Calculated properties

transition-state theory on HSE06-D3(BJ)//r2SCAN+rVV10 predicts that the reaction O-H* + MoO2Cl2 → O-MoO2Cl* + HCl at a full inhibitor layer of (dimethylamino)trimethylsilane (bound by SiMe3(NMe2) + H* → SiC3H9* + C2H7N; 2.8 per nm²), less one molecule per cell, on non-crystalline SiO₂ with 4.1 surface OH groups per square nanometer (1.45 nm² cell, gas at 10 Pa) (remark: not checked against measurements; one patch of a glass that a learned potential made; the slab has a lower form; with estimated vibrations) has an Arrhenius activation energy of the reaction from the adsorbed state at 400 °C of 0.81 eV, a log10 k_fwd (k_fwd in s⁻¹, adsorbed reactant) at 400 °C of 7.1, a log10 of the reverse rate constant in s⁻¹ at 400 °C of 9.2, an Arrhenius desorption energy E_des of the gaseous product, T = 400 °C of 0.29 eV, a base-10 logarithm of the product desorption rate constant in s⁻¹ at 400 °C of 12.8 and a base-10 logarithm of the reactive sticking coefficient, 400 °C of -5.8.

transition-state theory on rev-vdW-DF2//r2SCAN+rVV10 predicts that the reaction RuO4 → RuO3* + O* at a full inhibitor layer of CF3COOH (bound by CF3COOH → C2O2F3* + ½ H2; 6.3 per nm²) on clean (0001) surface of ruthenium (1.57 nm² cell, gas at 10 Pa) (remark: not checked against measurements; from a constrained structure, not a true saddle; the inhibitors move aside, over an unknown barrier; the rate leaves out the wait in a deeper state, so may be far too fast; the top may be a constrained point on the way into the layer; with estimated vibrations) has an Arrhenius activation energy of the reaction from the adsorbed state at 250 °C of 3.18 eV, a log10 k_fwd (k_fwd in s⁻¹, adsorbed reactant) at 250 °C of -18.6, a log10 of the reverse rate constant in s⁻¹ at 250 °C of -35.1 and a base-10 logarithm of the reactive sticking coefficient, 250 °C of -33.2.

transition-state theory on optB88-vdW//r2SCAN+rVV10 predicts that the reaction Mo(cht)(CO)3 → Mo(cht)(CO)2* + CO (Mo(cht)(CO)3 = tricarbonyl(cycloheptatriene)molybdenum) on β-Si₃N₄(0001) with 6.0 × 10¹⁴ cm⁻² OH and 6.0 × 10¹⁴ cm⁻² NH (1.50 nm² cell, gas at 10 Pa) (remark: r2SCAN+rVV10 missed its lab check on sticking probabilities; a higher saddle may lie on the way; the slab has a lower form) has an Arrhenius activation energy of the reaction from the adsorbed state at 250 °C of 1.44 eV, a log10 k_fwd (k_fwd in s⁻¹, adsorbed reactant) at 250 °C of -1.3, a log10 of the reverse rate constant in s⁻¹ at 250 °C of 8.4 and a base-10 logarithm of the reactive sticking coefficient, 250 °C of -11.8.

transition-state theory on r2SCAN+rVV10 predicts that the reaction O-H* + Mo(NtBu)2(NMe2)2 → O-Mo(NtBu)2(NMe2)* + HNMe2 (Mo(NtBu)2(NMe2)2 = bis(tert-butylimido)bis(dimethylamido)molybdenum) at a full inhibitor layer of acetylacetone (enol) (bound by Hacac + OH* → C5H7O2* + H2O; 3.6 per nm²) on amorphous Al2O3 with 7.2 OH per nm² (1.11 nm² cell, gas at 10 Pa) (remark: not checked against measurements; a surface atom is drawn up, over an unknown barrier; an unconfirmed saddle; crowded by its periodic images; one patch of a glass that a learned potential made; the slab has a lower form; with estimated vibrations) has an Arrhenius activation energy of the reaction from the adsorbed state at 250 °C of 1.50 eV, a log10(ν / s⁻¹) of the reaction out of the adsorbed state at 250 °C of 10.1 and a log10 k_fwd (k_fwd in s⁻¹, adsorbed reactant) at 250 °C of -4.4.

transition-state theory on rev-vdW-DF2//r2SCAN+rVV10 predicts that the reaction [C4H3N]H* + Hf(NMe2)4 → [C4H3N]Hf(NMe2)3* + HNMe2 (Hf(NMe2)4 = tetrakis(dimethylamido)hafnium) at a full inhibitor layer of pyrrole (bound by pyrrole → C4H4N* + ½ H2; 4.7 per nm²), less one molecule per cell, on clean (110) surface of tungsten (1.48 nm² cell, gas at 10 Pa) (remark: not checked against measurements; with estimated vibrations) has an Arrhenius activation energy of the reaction from the adsorbed state at 250 °C of 0.11 eV, a log10 k_fwd (k_fwd in s⁻¹, adsorbed reactant) at 250 °C of 7.5, a log10 of the reverse rate constant in s⁻¹ at 250 °C of 10.2 and a base-10 logarithm of the reactive sticking coefficient, 250 °C of -3.4.